{"compound": "ordered Mg0.75Zn0.25Se0.75Te0.25", "space_group": "Pm", "method": "DSH", "calculated electronic band gap [eV]": 3.38}
{"compound": "ordered Ga0.5Al0.5As0.5Sb0.5", "space_group": "Pmc21", "method": "r2SCAN", "calculated electronic band gap [eV]": 0.52}
{"compound": "Sr2CdO3", "space_group": "Immm", "system": "(010) surface, 10.1 Å film", "method": "HSE06", "calculated electronic band gap [eV]": 3.09}
{"compound": "Na4AgCl5", "space_group": "R-3m", "method": "HSE06", "calculated electronic band gap [eV]": 4.56}
{"compound": "Mg2CuNiGe2", "space_group": "Ibam", "system": "(010) surface plane, 18.5 Å thick film", "method": "HSE06", "calculated electronic band gap [eV]": 0.00}
{"compound": "ordered Sr4Te2.5Se0.5", "space_group": "C2/m", "method": "r2SCAN", "calculated electronic band gap [eV]": 0.00}
{"compound": "RhCo6Pd", "space_group": "Amm2", "method": "PBEsol+DMFT", "calculated electronic band gap [eV]": 0.00}
{"compound": "Cd5SSe4", "space_group": "I-4", "system": "(100) surface, 4.8 Å film", "method": "r2SCAN", "calculated electronic band gap [eV]": 1.95}
{"compound": "Ca2Ti2S5O", "space_group": "Fmm2", "method": "PBEsol", "calculated electronic band gap [eV]": 0.00}
{"compound": "Nb3CN2", "space_group": "P21", "method": "r2SCAN+D3(BJ)", "calculated electronic band gap [eV]": 0.00}
{"compound": "Ti3TaNb", "space_group": "C2/m", "system": "(110) surface plane, 9.6 Å thick film", "method": "HSE06", "calculated electronic band gap [eV]": 0.00}
{"compound": "ZrPd4Al3", "space_group": "R-3m", "method": "PBEsol", "calculated electronic band gap [eV]": 0.00}
{"compound": "ordered GaP0.5Sb0.5", "space_group": "Pmn21", "method": "vdW-DF2", "calculated electronic band gap [eV]": 0.00}
{"compound": "ordered ScAs0.5Sb0.5", "space_group": "P4/mmm", "system": "(110) surface plane, 16.9 Å thick film", "method": "rMS-RPBEl", "calculated electronic band gap [eV]": 0.00}
{"compound": "FrCdI3", "space_group": "C2/m", "system": "(001) surface plane, 18.2 Å thick film", "method": "r2SCAN+D3(BJ)-ATM", "calculated electronic band gap [eV]": 3.35}
{"compound": "HfTaSSe3", "space_group": "Pm", "method": "rev-vdW-DF2", "calculated electronic band gap [eV]": 0.00}
{"compound": "Hf3Co2Au3", "space_group": "P-62m", "system": "(10-10) surface, 6.0 Å film", "method": "HSE12s", "calculated electronic band gap [eV]": 0.00}
{"compound": "Ta3WMo2", "space_group": "P4/mmm", "system": "(101) surface plane, 9.1 Å thick film", "method": "HSE06", "calculated electronic band gap [eV]": 0.00}
{"compound": "V3Cr2Al", "space_group": "P4/mmm", "method": "PBEsol", "calculated electronic band gap [eV]": 0.00}
{"compound": "Sc3Zr", "space_group": "P63/mmc", "method": "HSE06", "calculated electronic band gap [eV]": 0.00}
{"compound": "LuHOSe", "space_group": "P21/m", "system": "(100) surface plane, 5.1 Å thick film", "method": "HSE06", "calculated electronic band gap [eV]": 3.50}
{"compound": "CsScS2", "space_group": "R3m", "system": "(11-20) surface plane, 13.4 Å thick film", "method": "HSE06", "calculated electronic band gap [eV]": 2.85}
{"compound": "YCuP", "space_group": "I41md", "system": "(110) surface plane, 4.1 Å thick film", "method": "r2SCAN+SOC", "calculated electronic band gap [eV]": 0.00}
{"compound": "K2HgSnSe4", "space_group": "I-42m", "system": "(001) surface plane, 10.4 Å thick film", "method": "HISS", "calculated electronic band gap [eV]": 0.86, "experiment": "bulk K2HgSnSe4 (tetragonal): band gap 2.01 eV"}
{"compound": "Co2Pt", "space_group": "C2/m", "system": "(100) surface plane, 3.9 Å thick film", "method": "PBEsol", "calculated electronic band gap [eV]": 0.00}
{"compound": "SrCaIrAuIn4", "space_group": "P1", "method": "HISS", "calculated electronic band gap [eV]": 0.00}
{"compound": "La6Mn2InGaS14", "space_group": "P3", "method": "B1WC", "remark": "not the ground state", "calculated electronic band gap [eV]": 2.60}
{"compound": "AgZn4", "space_group": "I4/m", "system": "(110) surface plane, 13.0 Å thick film", "method": "r2SCAN+D3(BJ)-ATM", "calculated electronic band gap [eV]": 0.00}
{"compound": "PtNi8", "space_group": "I4/mmm", "method": "HSE06", "calculated electronic band gap [eV]": 0.00}
{"compound": "SrMgZn2Ge2", "system": "(11-20) surface slab, thickness t ≈ 9 Å (ordered-cell indices), Ag substitution at the outermost Zn sites", "method": "HSE06", "calculated electronic band gap [eV]": 0.00}
{"compound": "Pb2Sb2O4ICl", "space_group": "Amm2", "method": "WC", "calculated electronic band gap [eV]": 1.89}
{"compound": "ordered ReS0.5Se1.5", "space_group": "P-1", "system": "two-dimensional (2D) nanosheet, thickness 1 layer", "method": "HISS", "calculated electronic band gap [eV]": 2.11}